Computed values

We ran r²SCAN ΔSCF on r²SCAN+rVV10 geometries on a W atom (in Cl4W; bonded to 4 Cl, and to 2 Ru and 2 Al of the surface) of reacted WCl6 (split into Cl4W (on Al and Ru) and 2 × Cl (on Al and Ru)) on clean (110) surface of RuAl (coverage = 1.00/nm2) (remark: not checked against measurements; other products may be lower; less sure for a transition metal in a compound) and found that its W 4f7/2 CLS relative to W coordinated to 6 Cl in an isolated WCl6 molecule, with the pre-adsorption surface work function added is -5.82 eV, its initial-state W 4f7/2 CLS vs W bonded to 6 Cl in WCl6(g), after adding Φ of the adsorbate-free surface is -2.83 eV and its relaxation contribution to the W 4f7/2 chemical shift relative to W bonded to 6 Cl in the free WCl6 molecule, after addition of the adsorbate-free substrate's work function is -2.99 eV.